Computed values

At the DFT-r2SCAN level, a neutral I vacancy in KI (rock-salt, charge 0, unpaired electrons: 1) (remark: this method missed its lab check) shows a formation energy referenced to half an isolated I2 molecule of 4.06 eV.
According to DFT-r2SCAN, a Frenkel pair of F in fluorite-type SrF2 has an energy of formation as dissociated, fully charged defects of 2.26 eV.
At the RPA+ on r2SCAN's orbitals level, the V_{Cl}^0 defect in rock-salt RbCl (q = 0, unpaired electrons: 1) (remark: this method missed its lab check) shows a formation energy referenced to half an isolated Cl2 molecule of 4.86 eV.
At the RPA+ on HSE06's orbitals level, a Frenkel pair of O in fluorite-type ThO2 (remark: not checked against measurements) shows an energy of formation as dissociated, fully charged defects of 5.03 eV.